Li2PdO2(010) slab (space group Immm, No. 71), 7.6 Å film by PBE => CBM depth below vacuum 3.17 eV
Ni3RuGeSi (space group Pmn21) by MACE-MPA-0 (machine-learned potential) => bulk modulus B0 194 GPa
PtPdSi2 (space group Pmc21) by PBE => volume per atom 15.3 A^3/atom
InFe3O6 (space group R3, No. 146), mercury atom occupying an indium lattice site, 1 in 4 by r2SCAN (remark: doubtful: it includes the strain energy of another functional's geometry) => substitution energy 4.47 eV
zincblende zinc(II) oxide(110) slab, 4.8 Å film by rigid-ion Morse (force field) => γ_surf 1.29 J/m²
stishovite (silicon dioxide) by LDA => lattice constant a 4.163 angstrom, c-axis length 2.673 angstrom; vs expt.: a = 4.177, c = 2.665 Å (rutile, 300 K)
L12 Ni3Fe (space group Pm-3m), (111) surface, 4.1 Å film by LDA => average DOS within approximately ±0.2 eV of the Fermi level 1.262 states/eV per atom, spin polarization around the Fermi energy -69.89 %, maximum local spin moment 2.812 μB
ordered K0.5Na0.5LiTe(110) slab (space group Pmma, No. 51), 7.0 Å film by HSE06 => calculated band-gap energy 2.50 eV
In2Sc2Cd2O7N (space group Pm, No. 6), middle pair by MACE-MPA-0+D3(BJ) (machine-learned potential) => E(pair) − E(isolated defects) 0.645 eV
TiVSi4 (space group P2/c, No. 13) by MACE-MPA-0 (machine-learned potential) (remark: without LO-TO splitting) => ω_max(Γ) 412 cm-1
magnesium tungsten oxide (MgWO4) (space group I4_1/amd, No. 141), (110) surface, 4.8 Å film by PBE0@PBE => E_vac − E_VBM 8.97 eV
L12 PdNi3, gold atom occupying a nickel lattice site, 8.33% Au by PBE => lattice constant a 3.691 angstrom, doped-site bond distance d_avg, averaged over the 12 nearest neighbours 2.668 angstrom, per-atom volume change ΔV/V0 3.864 %